crystal  space group  theory  remark  result
rhombohedral GeP₂Se₆  R3, #146  r2SCAN + SOC  The undoped crystal's own electrons and holes change the coefficient by 10 μV/K or more up to 10¹⁸ per cm³ at 600 K and up to 10²⁰ at 900 K, and the second set's often at heavier doping and lower temperature too. Those values, of which some even have their sign reversed, hang on the gap, and on giving electrons and holes the same relaxation time. r2SCAN usually makes a gap too narrow. HSE06 gives these bands a gap of 1.01 eV  undoped Seebeck coefficient with scattering by density of states (600 K) -436 μV/K; undoped Seebeck coefficient with scattering by density of states (900 K) -282 μV/K
cubic cadmium oxide  Pm3̄m, #221  HSE06 + SOC  -  undoped Seebeck coefficient with scattering by density of states (300 K) -66 μV/K; undoped Seebeck coefficient with scattering by density of states (600 K) -35 μV/K; undoped Seebeck coefficient with scattering by density of states (900 K) -27 μV/K
Tl3SbS3  R3m  r2SCAN + SOC  The undoped crystal's own electrons and holes change the coefficient by 10 μV/K or more up to 10¹⁸ per cm³ at 900 K, and the second set's often at heavier doping and lower temperature too. Those values hang on the gap, and on giving electrons and holes the same relaxation time. r2SCAN usually makes a gap too narrow. HSE06 gives these bands a gap of 1.58 eV  undoped Seebeck coefficient with scattering by density of states (900 K) -602 μV/K
monoclinic osmium digermanide  C2/m, #12  r2SCAN + SOC  The undoped crystal's own electrons and holes change the coefficient by 10 μV/K or more up to 10²⁰ per cm³ at 300 K, up to 10²⁰ at 600 K and up to 10²¹ at 900 K, and the second set's often at heavier doping and lower temperature too. Those values hang on the overlap, and on giving electrons and holes the same relaxation time. HSE06 gives these bands a gap of 0.22 eV  undoped Seebeck coefficient with scattering by density of states (300 K) 33 μV/K; undoped Seebeck coefficient with scattering by density of states (600 K) 30 μV/K; undoped Seebeck coefficient with scattering by density of states (900 K) 42 μV/K
SnGeS3  P21/c  r2SCAN + SOC  -  undoped Seebeck coefficient with scattering by density of states (900 K) 649 μV/K
monoclinic ordered AgInSe₁.₅S₀.₅  C2, #5  r2SCAN + SOC  The undoped crystal's own electrons and holes change the coefficient by 10 μV/K or more up to 10¹⁸ per cm³ at 600 K and up to 10¹⁹ at 900 K, and the second set's often at heavier doping and lower temperature too. Those values, of which some even have their sign reversed, hang on the gap, and on giving electrons and holes the same relaxation time. r2SCAN usually makes a gap too narrow. HSE06 gives these bands a gap of 1.15 eV  undoped Seebeck coefficient with scattering by density of states (600 K) -514 μV/K; undoped Seebeck coefficient with scattering by density of states (900 K) -329 μV/K
orthorhombic CoHfP  Pnma, #62  HSE06 + SOC  -  undoped Seebeck coefficient with scattering by density of states (300 K) -25 μV/K; undoped Seebeck coefficient with scattering by density of states (600 K) -46 μV/K; undoped Seebeck coefficient with scattering by density of states (900 K) -50 μV/K
tetragonal Pd₂OF₂  I4₁/amd, #141  r2SCAN + SOC  The undoped crystal's own electrons and holes change the coefficient by 10 μV/K or more up to 10¹⁹ per cm³ at 900 K, and the second set's often at heavier doping and lower temperature too. Those values, of which some even have their sign reversed, hang on the gap, and on giving electrons and holes the same relaxation time. r2SCAN usually makes a gap too narrow. HSE06 gives these bands a gap of 2.87 eV; The holes are so heavy that they may hop rather than move in bands, which the calculation assumes  undoped Seebeck coefficient with scattering by density of states (600 K) -982 μV/K; undoped Seebeck coefficient with scattering by density of states (900 K) -693 μV/K
monoclinic In₃AsP₂  Cc, #9  r2SCAN + SOC  The undoped crystal's own electrons and holes change the coefficient by 10 μV/K or more up to 10¹⁸ per cm³ at 900 K, and the second set's often at heavier doping and lower temperature too. Those values hang on the gap, and on giving electrons and holes the same relaxation time. r2SCAN usually makes a gap too narrow. HSE06 gives these bands a gap of 1.02 eV  undoped Seebeck coefficient with scattering by density of states (600 K) -568 μV/K; undoped Seebeck coefficient with scattering by density of states (900 K) -363 μV/K
hexagonal InYSeS  P6̄m2, #187  HSE06 + SOC  -  undoped Seebeck coefficient with scattering by density of states (600 K) 903 μV/K; undoped Seebeck coefficient with scattering by density of states (900 K) 643 μV/K
tetragonal ordered BeGe₀.₅Si₀.₅P₂  I4̄, #82  r2SCAN + SOC  -  undoped Seebeck coefficient with scattering by density of states (600 K) -675 μV/K; undoped Seebeck coefficient with scattering by density of states (900 K) -433 μV/K
monoclinic IrAsP  P2₁/c, #14  r2SCAN + SOC  The undoped crystal's own electrons and holes change the coefficient by 10 μV/K or more up to 10¹⁸ per cm³ at 900 K, and the second set's often at heavier doping and lower temperature too. Those values hang on the gap, and on giving electrons and holes the same relaxation time. r2SCAN usually makes a gap too narrow. HSE06 gives these bands a gap of 1.30 eV  undoped Seebeck coefficient with scattering by density of states (600 K) 552 μV/K; undoped Seebeck coefficient with scattering by density of states (900 K) 356 μV/K
monoclinic ordered Sr₀.₅Ca₀.₅S₃  C2, #5  r2SCAN + SOC  -  undoped Seebeck coefficient with scattering by density of states (600 K) 636 μV/K; undoped Seebeck coefficient with scattering by density of states (900 K) 567 μV/K
monoclinic GaCd₂CuS₄  Cm, #8  HSE06 + SOC  -  undoped Seebeck coefficient with scattering by density of states (600 K) -936 μV/K; undoped Seebeck coefficient with scattering by density of states (900 K) -620 μV/K
tetragonal SnIn₂Se  I4̄2d, #122  r2SCAN + SOC  The undoped crystal's own electrons and holes change the coefficient by 10 μV/K or more up to 10¹⁹ per cm³ at 300 K, up to 10²⁰ at 600 K and up to 10²⁰ at 900 K, and the second set's often at heavier doping and lower temperature too. Those values, of which some even have their sign reversed, hang on the gap, and on giving electrons and holes the same relaxation time. r2SCAN can close a real gap  undoped Seebeck coefficient with scattering by density of states (300 K) -47 μV/K; undoped Seebeck coefficient with scattering by density of states (600 K) -28 μV/K; undoped Seebeck coefficient with scattering by density of states (900 K) -21 μV/K
monoclinic SbS₂  C2/m, #12  r2SCAN + SOC  The undoped crystal's own electrons and holes change the coefficient by 10 μV/K or more up to 10¹⁹ per cm³ at 900 K, and the second set's often at heavier doping and lower temperature too. Those values hang on the gap, and on giving electrons and holes the same relaxation time. r2SCAN usually makes a gap too narrow. HSE06 gives these bands a gap of 1.34 eV  undoped Seebeck coefficient with scattering by density of states (600 K) -627 μV/K; undoped Seebeck coefficient with scattering by density of states (900 K) -448 μV/K
monoclinic ordered CuGaTe₁.₅Se₀.₅  C2, #5  r2SCAN + SOC  The undoped crystal's own electrons and holes change the coefficient by 10 μV/K or more up to 10¹⁹ per cm³ at 900 K, and the second set's often at heavier doping and lower temperature too. Those values hang on the gap, and on giving electrons and holes the same relaxation time. r2SCAN usually makes a gap too narrow. HSE06 gives these bands a gap of 1.19 eV  undoped Seebeck coefficient with scattering by density of states (300 K) -976 μV/K; undoped Seebeck coefficient with scattering by density of states (600 K) -484 μV/K; undoped Seebeck coefficient with scattering by density of states (900 K) -320 μV/K
orthorhombic TiMgN₂  Pnma, #62  r2SCAN + SOC  The undoped crystal's own electrons and holes change the coefficient by 10 μV/K or more up to 10¹⁸ per cm³ at 900 K, and the second set's often at heavier doping and lower temperature too. Those values hang on the gap, and on giving electrons and holes the same relaxation time. r2SCAN usually makes a gap too narrow. HSE06 gives these bands a gap of 1.65 eV  undoped Seebeck coefficient with scattering by density of states (600 K) 614 μV/K; undoped Seebeck coefficient with scattering by density of states (900 K) 430 μV/K
hexagonal GaMgY  P6̄2m, #189  HSE06 + SOC  -  undoped Seebeck coefficient with scattering by density of states (300 K) 8 μV/K; undoped Seebeck coefficient with scattering by density of states (600 K) 14 μV/K; undoped Seebeck coefficient with scattering by density of states (900 K) 13 μV/K
CaZrN2  R-3m  r2SCAN + SOC  The undoped crystal's own electrons and holes change the coefficient by 10 μV/K or more up to 10¹⁸ per cm³ at 900 K, and the second set's often at heavier doping and lower temperature too. Those values hang on the gap, and on giving electrons and holes the same relaxation time. r2SCAN usually makes a gap too narrow. HSE06 gives these bands a gap of 1.38 eV  undoped Seebeck coefficient with scattering by density of states (600 K) -241 μV/K; undoped Seebeck coefficient with scattering by density of states (900 K) -230 μV/K
La3RuI3  P21/m  r2SCAN + SOC  The undoped crystal's own electrons and holes change the coefficient by 10 μV/K or more up to 10²⁰ per cm³ at 300 K, up to 10²⁰ at 600 K and up to 10²¹ at 900 K, and the second set's often at heavier doping and lower temperature too. Those values hang on the overlap, and on giving electrons and holes the same relaxation time. r2SCAN can close a real gap. HSE06 gives these bands a gap of 0.14 eV  undoped Seebeck coefficient with scattering by density of states (300 K) 16 μV/K; undoped Seebeck coefficient with scattering by density of states (600 K) 19 μV/K; undoped Seebeck coefficient with scattering by density of states (900 K) 27 μV/K
tetragonal In₂GeSe  I4̄2d, #122  HSE06 + SOC  -  undoped Seebeck coefficient with scattering by density of states (300 K) -666 μV/K; undoped Seebeck coefficient with scattering by density of states (600 K) -288 μV/K; undoped Seebeck coefficient with scattering by density of states (900 K) -170 μV/K
rhombohedral InBi₃Te₆  R3m, #160  r2SCAN + SOC  The undoped crystal's own electrons and holes change the coefficient by 10 μV/K or more up to 10¹⁹ per cm³ at 300 K, up to 10²⁰ at 600 K and up to 10²⁰ at 900 K, and the second set's often at heavier doping and lower temperature too. Those values, of which some even have their sign reversed, hang on the gap, and on giving electrons and holes the same relaxation time. r2SCAN usually makes a gap too narrow. HSE06 gives these bands a gap of 0.03 eV  undoped Seebeck coefficient with scattering by density of states (300 K) -111 μV/K; undoped Seebeck coefficient with scattering by density of states (600 K) -80 μV/K; undoped Seebeck coefficient with scattering by density of states (900 K) -61 μV/K
tetragonal lead diselenide  I4/mcm, #140  r2SCAN + SOC  The undoped crystal's own electrons and holes change the coefficient by 10 μV/K or more up to 10²⁰ per cm³ at 300 K, up to 10²⁰ at 600 K and up to 10²⁰ at 900 K, and the second set's often at heavier doping and lower temperature too. Those values, of which some even have their sign reversed, hang on the overlap, and on giving electrons and holes the same relaxation time. r2SCAN can close a real gap. HSE06 gives these bands no gap  undoped Seebeck coefficient with scattering by density of states (300 K) -55 μV/K; undoped Seebeck coefficient with scattering by density of states (600 K) -62 μV/K; undoped Seebeck coefficient with scattering by density of states (900 K) -57 μV/K